Calculated properties

Task: estimate the optB88-vdW//r²SCAN+rVV10 result for MoCl5 adsorbed on a full inhibitor layer of butanal (bound by butanal → C4H7O* + ½ H2; 4.0 per nm²), less one molecule per cell, on bare W(110) surface (slab cell with a surface area of 1.48 nm²) (remark: not checked against measurements; the inhibitors move aside, over an unknown barrier).
Answer: molecular adsorption energy (negative if bound) -3.97 eV

Task: estimate the transition-state theory on rev-vdW-DF2//r²SCAN+rVV10 result for the reaction Ta(NtBu)(NMe2)3 → C10H26N4Ta* + H* (by C-H scission; Ta(NtBu)(NMe2)3 = (tert-butylimido)tris(dimethylamido)tantalum) at a full inhibitor layer of butanethiol (bound by BuSH → C4H9S* + ½ H2; 6.1 per nm²), less one molecule per cell, on bare Cu(111) surface (1.48 nm² surface unit cell, gas-phase pressure of 10 Pa) (remark: not checked against measurements; a surface atom is drawn up, over an unknown barrier; an unconfirmed saddle; its electronic state is in doubt; with estimated vibrations).
Answer: Arrhenius activation energy of the reaction from the adsorbed state (250 °C) 2.70 eV, log10 of the rate constant of the reaction from the adsorbed state in s⁻¹ (250 °C) -14.9 and log10 of the reaction probability per collision (250 °C) -30.1

Task: estimate the transition-state theory on optB88-vdW//r²SCAN+rVV10 result for the reaction O-H* + MoO2(acac)2 → O-MoO2(acac)* + Hacac (MoO2(acac)2 = bis(acetylacetonato)dioxomolybdenum) at a full inhibitor layer of acetic acid (bound by AcOH + OH* → C2H3O2* + H2O; 5.4 per nm²), less one molecule per cell, on amorphous Al2O3 with 7.2×10¹⁴ OH/cm² (1.11 nm² surface unit cell, gas-phase pressure of 10 Pa) (remark: not checked against measurements; one patch of a glass that a learned potential made; the inhibitors move aside, over an unknown barrier; the reference layer relaxed to a lower form; the slab has a lower form; with estimated vibrations).
Answer: Arrhenius activation energy of the reaction from the adsorbed state (250 °C) 2.43 eV, log10 of the rate constant of the reaction from the adsorbed state in s⁻¹ (250 °C) -13.2, log10 of the reverse rate constant in s⁻¹ (250 °C) 9.6 and log10 of the reaction probability per collision (250 °C) -18.9

Task: estimate the transition-state theory on HSE06-D3(BJ)//r²SCAN+rVV10 result for the reaction Mo(NMe2)3* + H2 → MoH(NMe2)2* + HNMe2 on amorphous HfO2 (6.7 OH per nm²) with Mo(NMe2)4 chemisorbed at a surface O-H site as O-Mo(NMe2)3* after loss of one dimethylamine molecule (1.19 nm² surface unit cell, gas-phase pressure of 10 Pa) (remark: not checked against measurements; one patch of a glass that a learned potential made; the precursor's own reaction is doubtful).
Answer: Arrhenius activation energy of the reaction from the adsorbed state (250 °C) 0.81 eV, log10 of the rate constant of the reaction from the adsorbed state in s⁻¹ (250 °C) 3.5, log10 of the reverse rate constant in s⁻¹ (250 °C) 6.0, Arrhenius activation energy of desorption of the gaseous product (250 °C) 0.56 eV, log10 of the rate constant of desorption of the gaseous product in s⁻¹ (250 °C) 11.8 and log10 of the reaction probability per collision (250 °C) -9.7

Q: What does transition-state theory on r²SCAN+rVV10 give for tricarbonyl(trimethylenemethane)ruthenium adsorbed on a full inhibitor layer of diethyl disulfide (bound by Et2S2 → 2 C2H5S*; 2.5 per nm²), less one molecule per cell, on bare Ru(0001) (1.57 nm² cell, gas at 10 Pa) (remark: not checked against measurements; with estimated vibrations)?
A: The log10 of the equilibrium fractional coverage by the intact molecule, ignoring reactions (250 °C) is 0.0.

Task: estimate the rev-vdW-DF2//r²SCAN+rVV10 result for MoCl5 adsorbed on a full inhibitor layer of trimethoxy(propyl)silane (bound by Si(nPr)(OMe)3 + H* → SiC5H13O2* + CH4O; 1.6 per nm²) on amorphous Ta2O5 with 4.7 OH per nm² (1.27 nm² cell) (remark: not checked against measurements; one patch of a glass that a learned potential made; the slab has a lower form).
Answer: molecular adsorption energy (negative if bound) -1.01 eV

Task: estimate the transition-state theory on HSE06-D3(BJ)//r²SCAN+rVV10 result for the reaction RuH(dmpd)* + H2 → RuH2* + Hdmpd on Si(100)-(2×1), with one H on each dimer atom, carrying the product of Si-H* + Ru(dmpd)2 → Si-Ru(dmpd)* + Hdmpd (with further changes of bonds) (1.18 nm² surface unit cell, gas-phase pressure of 10 Pa) (remark: not checked against measurements; a higher saddle may lie on the way; includes a rearrangement of the surface; other bonds change too; the precursor's own reaction is doubtful).
Answer: Arrhenius activation energy of the reaction from the adsorbed state (250 °C) 1.15 eV, log10 of the rate constant of the reaction from the adsorbed state in s⁻¹ (250 °C) 3.7 and log10 of the forward rate per site in s⁻¹, ignoring the reverse reaction (250 °C) -5.7

Task: estimate the optB88-vdW//r²SCAN+rVV10 result for the reaction [C6H5N]H* + AlHMe2 → [C6H5N]AlHMe* + CH4 (AlHMe2 = hydridodimethylaluminium) at a full inhibitor layer of aniline (bound by aniline → C6H6N* + ½ H2; 4.5 per nm²) on pristine (100) surface of TiN (slab cell with a surface area of 1.78 nm²) (remark: not checked against measurements).
Answer: reaction energy (from the separated reactants to the adsorbed products) -1.03 eV and reaction energy (from the separated reactants to the separated products) -1.11 eV

Q: What does transition-state theory on HSE06-D3(BJ)//r²SCAN+rVV10 give for Si(NCO)4 adsorbed on a full inhibitor layer of (dimethylamino)trimethylsilane (bound by SiMe3(NMe2) + H* → SiC3H9* + C2H7N; 0.7 per nm²) on methylated amorphous SiO2 (a model of SiOCH), with 2.8 Si-CH3 and 1.4 OH per nm² (1.45 nm² cell, gas at 10 Pa) (remark: not checked against measurements; one patch of a glass that a learned potential made; the slab may have a lower form; with estimated vibrations)?
A: The log10 of the equilibrium fractional coverage by the intact molecule, ignoring reactions (250 °C) is -6.5.

Task: estimate the transition-state theory on r²SCAN+rVV10 result for the reaction [C6H5O]* + HfCl4 → Cl* + [C6H5O]HfCl3 at a full inhibitor layer of phenol (bound by phenol → C6H5O* + H*; 1.7 per nm²) on NH2/NH-terminated amorphous Si3N4 (4.3 NH2/nm², 4.3 NH/nm²) (1.16 nm² surface unit cell, gas-phase pressure of 10 Pa) (remark: not checked against measurements; its edge-sharing tetrahedra may be unusually reactive; one patch of a glass that a learned potential made; the slab has a lower form; with estimated vibrations).
Answer: log10 of the prefactor of the reaction from the adsorbed state in s⁻¹ (250 °C) 13.1 and log10 of the rate constant of the reaction from the adsorbed state in s⁻¹ (250 °C) -7.5

Task: estimate the ωB97M-V//r²SCAN+rVV10 result for H2 adsorbed on hydroxylated monoclinic ZrO2(-111), with 4.5 bridging OH per nm², carrying the product of O-H* + Ru(PhEt)(Et-chd) → O-Ru(PhEt)(Et-chd·H)* (1.33 nm² cell) (remark: not checked against measurements).
Answer: molecular adsorption energy (negative if bound) -0.27 eV

Q: What does transition-state theory on rev-vdW-DF2//r²SCAN+rVV10 give for the reaction [C4H9S]* + MoO2Cl2 → Cl* + [C4H9S]MoO2Cl at a full inhibitor layer of butanethiol (bound by BuSH → C4H9S* + ½ H2; 5.0 per nm²), less one molecule per cell, on Mo(110) + (2×1)-O(3-fold hollow) at θ = 1/2 (1.82 nm² surface unit cell, gas-phase pressure of 10 Pa) (remark: not checked against measurements; the reference layer relaxed to a lower form; the separated products may be too high; with estimated vibrations)?
A: The Arrhenius activation energy of desorption of the gaseous product (400 °C) is 1.37 eV and the log10 of the rate constant of desorption of the gaseous product in s⁻¹ (400 °C) is 9.3.